DFT results

When monoclinic ScNb2O6 (#14) is calculated with r²SCAN, the theoretical density is 5.08 g/cm³.

We ran r²SCAN on hexagonal Pb5(AsO4)3Cl (#176) and found that its theoretical density is 7.25 g/cm³. Measurements on Pb5(AsO4)3Cl (P63/m) find a density of 7.1 g/cm³ (mimetite, specific gravity).

When Ca2Au3Sb (Fmmm) is calculated with r²SCAN, the theoretical density is 9.08 g/cm³.

We ran r2SCAN+U on alpha-Sr2CrO4 and found that its theoretical density is 5.29 g/cm³.

We ran r²SCAN on YPtSn2 (Cmcm) and found that its theoretical density is 9.15 g/cm³.

We ran r²SCAN on hexagonal Sc2RhAs2 (#194) and found that its theoretical density is 6.25 g/cm³.

When Sc3Ir4Sn (R-3m) is calculated with r²SCAN (remark: elastically unstable), the theoretical density is 12.7 g/cm³.

When tetragonal V2NiGe (#123) is calculated with r²SCAN, the theoretical density is 7.58 g/cm³.

We ran r2SCAN+U on Sr3Mn2IrO9 (P-3m1) and found that its theoretical density is 6.54 g/cm³.

We ran r²SCAN on tetragonal GeS (#136) and found that its theoretical density is 4.17 g/cm³. In experiments on GeS (amorphous), the density is 3.31 g/cm³ (red-brown form, specific gravity).

When orthorhombic SiSF2 (#52) is calculated with r2SCAN+rVV10, the theoretical density is 2.22 g/cm³.

We ran r2SCAN+U+rVV10 on trigonal K2LiCrBr6 (#164) and found that its theoretical density is 3.60 g/cm³.

When tetragonal UCuAs2 (#129) is calculated with r²SCAN, the theoretical density is 9.87 g/cm³. In the lab, UCuAs2 (P4/nmm) shows a density of 10.04 g/cm³ (tetragonal).

We ran r2SCAN+U on monoclinic V2O4F (#9) and found that its theoretical density is 3.09 g/cm³.

We ran r²SCAN on orthorhombic InNbF5 (#74) and found that its theoretical density is 3.74 g/cm³.

We ran r2SCAN+U on cubic SrCaFeSnO6 (#216) and found that its theoretical density is 5.43 g/cm³.